Crystal	System	Theory	Remark	min. d(H–Au), adsorbate H to surface Au [Å]
atomic H adsorbed on bare Au(111)	coverage 0.86 per nm²	rev-vdW-DF2	the real surface's reconstruction is left out	1.88